First-principles data

compound	space group	case	method	remark	result	observed
Ca$_4$Cu$_3$AuGa$_2$	Cm	-	DFT-PBEsol	-	density of states within about 0.2 eV of the Fermi level 0.525 states/eV per atom	-
Hf$_2$GaPb$_3$	P-4m2	under 3 GPa pressure	SevenNet-0 (machine-learned potential)	-	volume 24 Å³ per atom	-
NaLi$_3$B$_2$F$_{10}$	C2/m	-	GW (G0W0@HSE06)	-	calculated band gap 12.6 eV	-
Ti2NiAg	P4/mmm	on the lattice of Sc2NiAg	DFT-r2SCAN	-	density of states within about 0.2 eV of the Fermi level 0.981 states/eV per atom; mean Fermi velocity 2.574 10⁵ m/s; spin polarisation near the Fermi level 6.62 %; largest spin moment on one atom 0.919 μB; Drude plasma energy (mean over directions) 3.824 eV; Drude plasma energy (in the basal plane) 3.608 eV	-
Ta2Ti3Ir	R-3m	-	DFT-HSE06	-	elastic constant C33 388.4 GPa; elastic constant C44 122.6 GPa; Poisson's ratio (Hill average) 0.271; longitudinal speed of sound in a polycrystal 5.370 km/s; transverse speed of sound in a polycrystal 3.010 km/s; elastic Debye temperature 390.8 K	-
NaAg$_2$InCl$_6$	R3	ε$_{biax}$ = -1.5% in the (0001) plane	WC	-	volume 23 Å³ per atom	-
YZr$_3$	P6$_3$/mmc	-	AM05	-	volume 24 Å³ per atom	-
B19 MoRh	-	shear strain of +1.5% between the [100] and [001] directions	optB88-vdW	-	density of states within about 0.2 eV of the Fermi level 0.820 states/eV per atom; mean Fermi velocity 4.852 10⁵ m/s; energy relative to the unstrained cell 1.065 meV/atom; shear stress 1.632 GPa	-
MgZrIrAl	F-43m	-	DFT-PBEsol	-	hole mass (harmonic mean over directions) 0.617 m_e; shear modulus (Hill average) 64.77 GPa; Young's modulus (Hill average) 169.9 GPa; elastic constant C11 194.4 GPa; elastic constant C12 128.6 GPa	-
TiRhBi	F-43m	-	DFT (LDA)	-	volume 19 Å³ per atom	-
CaMg$_2$CdO$_4$	Cmmm	ε$_{biax}$ = -3% in the (001) plane	DFT-PBEsol	doubtful: two programs disagree under PBEsol	static dielectric constant 26	-
BaAuGa$_3$	I4mm	-	DFT-PBEsol	without LO-TO splitting	highest zone-center phonon 180 cm⁻¹	-
Lu2Mn3NiSi4	C222	-	DFT-r2SCAN	doubtful	volume 15 Å³ per atom	-
HgMg$_4$STe$_4$	R3m	-	PET-MAD-S 1.6 (machine-learned potential)	-	shear modulus (Hill average) 13.56 GPa; Young's modulus (Hill average) 36.45 GPa; elastic constant C11 60.33 GPa; elastic constant C12 28.49 GPa; elastic constant C13 25.96 GPa; elastic constant C33 69.61 GPa	-
zirconium germanate	Cmmm	-	DFT-PBEsol	-	electron effective mass 0.37 electron masses	-
SrSnH$_6$	Fm-3m	-	DFT-r2SCAN	-	formation energy 0.0 eV per atom	-
YLu3Al4	Im-3m	-	r2SCAN+SOC	-	volume 22 Å³ per atom	-
YHfAg	P2$_1$/m	-	r2SCAN+SOC	-	calculated band gap 0.0 eV	-
rhombohedral barium bismuthate	-	shear strain of +2.25% between the [1-100] and [0001] directions	DFT-r2SCAN	doubtful: the cells may differ in a second way, such as a distortion that only some of them made, so their differences needn't come from the stated change	lowest optical phonon at the zone centre (negative if imaginary) 41.00 cm⁻¹	-
Ba$_4$Hg$_2$BiAsSb$_2$	Pm	-	TASK	-	calculated band gap 0.4 eV	-
Fe$_2$Ni	Cmmm	-	DFT-PBEsol	without LO-TO splitting	highest zone-center phonon 320 cm⁻¹	-
scandium(III) selenide	Pnma	-	DFT-HSE06	-	calculated band gap 0.6 eV	Sc2Se3 (Fddd): band gap = 2.13 eV
Ga$_2$Al$_3$As$_5$	Cm	under uniaxial strain of -2.4% in the [100] direction	r2SCAN+D4	-	calculated smallest direct gap 1.861 eV	-
Sc$_5$Ga$_3$N$_8$	R-3m	-	DFT-PBEsol	-	elastic constant C13 102.6 GPa; elastic constant C33 430.1 GPa; elastic constant C44 94.44 GPa; Poisson's ratio (Hill average) 0.275; longitudinal speed of sound in a polycrystal 8.283 km/s; transverse speed of sound in a polycrystal 4.614 km/s	-